Calculated properties

At the PBEsol level, InAlMgS2Te2 (space group #5) (remark: doubtful) shows a directionally averaged hole effective mass (harmonic mean) of 0.391 m₀.
At the rVV10 level, urea (CH4N2O) (under an applied pressure of 3 GPa) shows a directionally averaged hole effective mass (harmonic mean) of 4.347 m₀.
According to r²SCAN+D3(BJ), As2Sb2Se3Te3 (space group #10) (remark: doubtful: the gap is so narrow that the bands may be inverted) has a directionally averaged hole effective mass (harmonic mean) of 0.176 m₀.
At the OFR2 level, C18H14O2S2 (space group #2) (under an applied pressure of 1 GPa) shows a directionally averaged hole effective mass (harmonic mean) of 1.514 m₀.
At the PBEsol level, y-Y2Si2O7 (biaxially strained by +0.5% in the (010) plane) shows a directionally averaged hole effective mass (harmonic mean) of 4.403 m₀, a ΔE vs. the undeformed cell of 0.249 meV per atom and an average of the two in-plane principal stresses (tension taken as positive) of 0.854 GPa.
At the BEEF-vdW level, RbCl2 (space group #139) (biaxially strained by +1.5% in the (110) plane) shows a directionally averaged hole effective mass (harmonic mean) of 2.308 m₀.
At the MVS level, Sr2HFBr2 (space group #115) (constrained to the Ba2HFBr2 lattice) (remark: doubtful) shows a directionally averaged hole effective mass (harmonic mean) of 1.437 m₀.
At the PBEsol level, CdZn3Mg4Se8 (space group #5) (+3% uniaxial strain parallel to [001]) shows a directionally averaged hole effective mass (harmonic mean) of 0.357 m₀, a ΔE vs. the undeformed cell of 3.355 meV per atom and a stress along the uniaxial loading direction (positive for tension) of 1.456 GPa.
At the LDA level, a freestanding sheet of SnS2 (under an in-plane biaxial strain of -1.2%) shows a directionally averaged hole effective mass (harmonic mean) of 0.421 m₀, a ΔE vs. the undeformed cell of 3.797 meV per atom and a mean normal membrane stress (tension positive) of -1.235 N/m.
At the OFR2 level, PbBa3O5 (space group #215) (remark: doubtful) shows a directionally averaged hole effective mass (harmonic mean) of 1.165 m₀.
According to PBEsol+D3, BiSr2SbO6 (space group #148) has a directionally averaged hole effective mass (harmonic mean) of 1.250 m₀.
According to N12, C8H8N18O8 (space group P-1) (-1% biaxial strain in the (001) plane) has a directionally averaged hole effective mass (harmonic mean) of 5.736 m₀.
At the OFR2 level, CaBa2Se3 (space group #164) shows a directionally averaged hole effective mass (harmonic mean) of 0.514 m₀.
At the rVV10 level, C4H21NO6 (space group #11) (under an applied pressure of 1 GPa) (remark: doubtful: two programs disagree under rVV10) shows a directionally averaged hole effective mass (harmonic mean) of 4.142 m₀.
At the r²SCAN+rVV10 level, Mo4SSe3Te4 (space group #8) ([010]–[100] shear strain: +1.2%) shows a directionally averaged hole effective mass (harmonic mean) of 1.558 m₀, a ΔE vs. the undeformed cell of 0.181 meV per atom and a σ_shear of 0.208 GPa.
According to rVV10, C6H5FN2 (space group #2) (remark: doubtful) has a directionally averaged hole effective mass (harmonic mean) of 4.404 m₀.